DFT results

r2SCAN with semicore states run on a-InGaZnO4 obtained at a quenching rate of 3 K ps⁻¹, O atom (bonded to 1 In, 1 Ga and 1 Zn at 1.81 to 2.09 Å), defect-free, quenched sample 5 (remark: such values missed their lab check; a learned potential made the glass) finished: C_Q (e²qQ/h) of ¹⁷O = 5.04 MHz
HSE06 on r2SCAN geometries run on a-In–Ga–Zn–O with cation ratio In:Ga:Zn = 1:1:4, O atom (bonded to 3 Zn; 3.75 Å from the defect) at an O vacancy holding one H (charge +1; as H on metal; the missing O was bonded to 1 In, 1 Ga and 2 Zn; nearest metals Ga at 1.9 Å, Zn at 2.0 Å, In at 2.5 Å, Zn at 2.6 Å and Zn at 3.3 Å) (remark: such values missed their lab check; a learned potential made the glass) finished: C_Q (e²qQ/h) of ¹⁷O = -3.77 MHz
LAK on r2SCAN geometries run on amorphous In-Ga-Zn oxide (In:Ga:Zn = 3:2:1), O atom (bonded to 3 In; to 3 In and 1 Ga without the defect; 3.63 Å from the defect) at an O vacancy (charge +2; the missing O was bonded to 2 In and 1 Ga; nearest metals In at 2.2 Å, Ga at 2.3 Å, In at 2.6 Å, In at 3.0 Å and Ga at 3.4 Å) (remark: such values missed their lab check; a learned potential made the glass; the sign means little, as η is near 1) finished: C_Q (e²qQ/h) of ¹⁷O = 4.14 MHz
HSE06 on r2SCAN geometries run on amorphous In-Ga mixed oxide with a molar In-to-Ga ratio of 3:1, O atom (bonded to 1 In and 2 Ga; 4.00 Å from the defect) at interstitial H (charge -1; as H on metal; nearest metals In at 1.9 Å, In at 2.0 Å, In at 3.2 Å, In at 3.4 Å and In at 3.5 Å) (remark: such values missed their lab check; a learned potential made the glass; usually not the lowest form at this charge) finished: C_Q (e²qQ/h) of ¹⁷O = 6.04 MHz
r2SCAN meta-GGA run on amorphous In2O3, O atom (bonded to 4 In; 3.37 Å from the defect) at interstitial H (charge +1; as a hydroxyl; nearest metals In at 2.6 Å, In at 2.8 Å, In at 2.9 Å, In at 3.2 Å and In at 3.3 Å) (remark: such values missed their lab check; a learned potential made the glass) finished: C_Q (e²qQ/h) of ¹⁷O = -1.07 MHz, EFG asymmetry parameter η = 0.86
HSE06 on r2SCAN geometries run on amorphous In-Ga mixed oxide with a molar In-to-Ga ratio of 1:5, O atom (bonded to 1 In and 2 Ga; 3.37 Å from the defect) at an O vacancy (charge 0; the missing O was bonded to 4 Ga; nearest metals Ga at 1.3 Å, Ga at 1.6 Å, Ga at 2.3 Å, Ga at 2.3 Å and Ga at 3.4 Å) (remark: such values missed their lab check; a learned potential made the glass) finished: C_Q (e²qQ/h) of ¹⁷O = 7.15 MHz
LAK on r2SCAN geometries run on a-In–Ga–Zn–O with cation ratio In:Ga:Zn = 2:1:1, O atom (bonded to 3 In at 2.09 to 2.15 Å), defect-free, quenched sample 5 (remark: such values missed their lab check; a learned potential made the glass) finished: C_Q (e²qQ/h) of ¹⁷O = 4.05 MHz
HSE06 on r2SCAN geometries run on amorphous In-Ga-Zn oxide (In:Ga:Zn = 1:3:2), O atom (bonded to 2 In and 1 Ga; 3.45 Å from the defect) at an O vacancy holding two H (charge +2; as one H on metal and a hydroxyl; the missing O was bonded to 2 In and 1 Ga; nearest metals Ga at 1.9 Å, In at 2.1 Å, In at 2.2 Å, Ga at 3.2 Å and Ga at 3.2 Å) (remark: such values missed their lab check; a learned potential made the glass) finished: C_Q (e²qQ/h) of ¹⁷O = 4.20 MHz
r2SCAN meta-GGA run on a-In–Ga–Zn–O with cation ratio In:Ga:Zn = 3:1:2, O atom (bonded to 2 In, 1 Ga and 1 Zn; 3.88 Å from the defect) at an O vacancy holding one H (charge +1; as H on metal; the missing O was bonded to 4 In; nearest metals In at 2.0 Å, In at 2.3 Å, In at 2.4 Å, In at 2.4 Å and In at 3.4 Å) (remark: such values missed their lab check; a learned potential made the glass; the structure isn't a minimum in HSE06; includes a lasting rearrangement of the glass) finished: C_Q (e²qQ/h) of ¹⁷O = 3.75 MHz, EFG asymmetry parameter η = 0.57
HSE06 on r2SCAN geometries run on amorphous In-Ga-Zn oxide (In:Ga:Zn = 5:1:6), O atom (bonded to 2 In and 2 Zn; 3.37 Å from the defect) at interstitial H (charge -1; as a hydroxyl; nearest metals Zn at 2.3 Å, Zn at 2.4 Å, In at 2.7 Å, In at 2.7 Å and In at 3.1 Å) (remark: such values missed their lab check; a learned potential made the glass; metals trap two of the electrons, and in HSE06 such forms are almost never as stable as charge +1; includes a lasting rearrangement of the glass) finished: C_Q (e²qQ/h) of ¹⁷O = -1.68 MHz
r2SCAN meta-GGA run on a-In–Ga–Zn–O with cation ratio In:Ga:Zn = 1:1:2, O atom (bonded to 2 In and 1 Zn at 1.90 to 2.15 Å), defect-free, quenched sample 3 (remark: such values missed their lab check; a learned potential made the glass) finished: C_Q (e²qQ/h) of ¹⁷O = 4.74 MHz, EFG asymmetry parameter η = 0.21
r2SCAN meta-GGA run on amorphous In-Ga mixed oxide with a molar In-to-Ga ratio of 1:2, O atom (bonded to 3 Ga; to 2 Ga without the defect; 3.29 Å from the defect) at an O vacancy (charge +2; the missing O was bonded to 2 In and 2 Ga; nearest metals In at 2.1 Å, Ga at 2.4 Å, Ga at 2.5 Å, In at 2.5 Å and Ga at 3.6 Å) (remark: such values missed their lab check; a learned potential made the glass) finished: C_Q (e²qQ/h) of ¹⁷O = 5.30 MHz, EFG asymmetry parameter η = 0.53
r2SCAN meta-GGA run on amorphous In-Zn mixed oxide with a molar In-to-Zn ratio of 1:5, O atom (bonded to 2 In and 1 Zn; 3.04 Å from the defect) at an O vacancy (charge +2; the missing O was bonded to 3 In and 2 Zn; nearest metals In at 2.5 Å, In at 2.5 Å, Zn at 2.5 Å, In at 2.6 Å and Zn at 2.7 Å) (remark: such values missed their lab check; a learned potential made the glass) finished: C_Q (e²qQ/h) of ¹⁷O = 5.16 MHz, EFG asymmetry parameter η = 0.81
r2SCAN meta-GGA run on amorphous Ga-Zn mixed oxide with a molar Ga-to-Zn ratio of 1:1, O atom (neighbours Ga at 1.89 Å (which has 4 O), Ga at 1.94 Å (5 O), Zn at 1.99 Å (3 O), Zn at 2.18 Å (4 O); 2.5 Å from the defect) at an O vacancy (charge 0; the missing O was bonded to 1 Ga and 3 Zn; nearest metals Zn at 1.5 Å, Ga at 1.7 Å, Zn at 1.8 Å, Zn at 2.5 Å and Ga at 3.3 Å) (remark: such values missed their lab check; a learned potential made the glass) finished: C_Q (e²qQ/h) of ¹⁷O = 2.66 MHz, EFG asymmetry parameter η = 0.53
r2SCAN meta-GGA run on amorphous Ga2O3, O atom (bonded to 3 Ga; 3.32 Å from the defect) at an O vacancy holding one H (charge +1; as H on metal; the missing O was bonded to 4 Ga; nearest metals Ga at 1.8 Å, Ga at 2.1 Å, Ga at 2.2 Å, Ga at 2.3 Å and Ga at 3.4 Å) (remark: such values missed their lab check; a learned potential made the glass) finished: C_Q (e²qQ/h) of ¹⁷O = 5.50 MHz, EFG asymmetry parameter η = 0.34
LAK on r2SCAN geometries run on amorphous In-Ga-Zn oxide (In:Ga:Zn = 4:1:1), O atom (bonded to 2 In and 1 Ga; 3.19 Å from the defect) at an O vacancy holding two H (charge +2; as one H on metal and a hydroxyl; the missing O was bonded to 2 In, 1 Ga and 1 Zn; nearest metals In at 1.6 Å, Ga at 2.4 Å, In at 2.5 Å, Zn at 2.8 Å and In at 3.7 Å) (remark: such values missed their lab check; a learned potential made the glass) finished: C_Q (e²qQ/h) of ¹⁷O = 4.56 MHz
HSE06 on r2SCAN geometries run on amorphous In-Ga mixed oxide with a molar In-to-Ga ratio of 2:1, O atom (bonded to 2 In and 2 Ga; 2.91 Å from the defect) at interstitial H (charge +1; as a hydroxyl; nearest metals Ga at 2.5 Å, Ga at 2.6 Å, Ga at 2.6 Å, In at 2.8 Å and In at 2.9 Å) (remark: such values missed their lab check; a learned potential made the glass) finished: C_Q (e²qQ/h) of ¹⁷O = -2.41 MHz
r2SCAN meta-GGA run on a-In–Ga–Zn–O with cation ratio In:Ga:Zn = 5:1:3, O atom (bonded to 2 In and 1 Ga; 2.69 Å from the defect) at an O vacancy (charge 0; the missing O was bonded to 1 Ga and 2 Zn; nearest metals Ga at 1.6 Å, Zn at 1.7 Å, Zn at 1.8 Å, In at 3.0 Å and Ga at 3.4 Å) (remark: such values missed their lab check; a learned potential made the glass) finished: C_Q (e²qQ/h) of ¹⁷O = 4.70 MHz, EFG asymmetry parameter η = 0.33
LAK on r2SCAN geometries run on a-In–Ga–Zn–O with cation ratio In:Ga:Zn = 1:3:6, O atom (bonded to 1 Ga and 2 Zn; 2.92 Å from the defect) at an O vacancy holding one H (charge +1; as H on metal; the missing O was bonded to 1 Ga and 3 Zn; nearest metals Zn at 1.8 Å, Zn at 1.9 Å, Zn at 2.3 Å, Ga at 2.8 Å and Zn at 3.3 Å) (remark: such values missed their lab check; a learned potential made the glass) finished: C_Q (e²qQ/h) of ¹⁷O = 4.75 MHz
LAK on r2SCAN geometries run on a-In–Ga–Zn–O with cation ratio In:Ga:Zn = 2:1:2, O atom (bonded to 1 In, 1 Ga and 2 Zn; 3.64 Å from the defect) at interstitial H (charge -1; as H on metal; nearest metals Ga at 1.7 Å, Ga at 1.8 Å, In at 2.7 Å, Zn at 3.0 Å and Ga at 3.3 Å) (remark: such values missed their lab check; a learned potential made the glass; usually not the lowest form at this charge) finished: C_Q (e²qQ/h) of ¹⁷O = 2.32 MHz
LAK on r2SCAN geometries run on amorphous In-Ga-Zn oxide (In:Ga:Zn = 4:2:3), O atom (bonded to 2 In and 1 Ga at 1.82 to 2.15 Å), defect-free, quenched sample 4 (remark: such values missed their lab check; a learned potential made the glass) finished: C_Q (e²qQ/h) of ¹⁷O = 4.07 MHz
HSE06 on r2SCAN geometries run on amorphous Ga-Zn oxide (Ga:Zn = 5:1), O atom (bonded to 4 Ga; 3.70 Å from the defect) at interstitial H (charge -1; as H on metal; nearest metals Ga at 1.5 Å, Ga at 1.8 Å, Ga at 3.0 Å, Ga at 3.1 Å and Ga at 3.2 Å) (remark: such values missed their lab check; a learned potential made the glass; usually not the lowest form at this charge) finished: C_Q (e²qQ/h) of ¹⁷O = 3.04 MHz
HSE06 on r2SCAN geometries run on amorphous In-Ga mixed oxide with a molar In-to-Ga ratio of 1:1, O atom (bonded to 2 In and 1 Ga at 1.86 to 2.24 Å), defect-free, quenched sample 3 (remark: such values missed their lab check; a learned potential made the glass) finished: C_Q (e²qQ/h) of ¹⁷O = 5.83 MHz
LAK on r2SCAN geometries run on a-In–Ga–Zn–O with cation ratio In:Ga:Zn = 2:1:3, O atom (bonded to 1 In, 1 Ga and 1 Zn; 2.85 Å from the defect) at an O vacancy (charge +2; the missing O was bonded to 1 In, 1 Ga and 2 Zn; nearest metals Zn at 2.1 Å, Zn at 2.1 Å, In at 2.4 Å, Ga at 2.6 Å and In at 3.0 Å) (remark: such values missed their lab check; a learned potential made the glass) finished: C_Q (e²qQ/h) of ¹⁷O = 5.95 MHz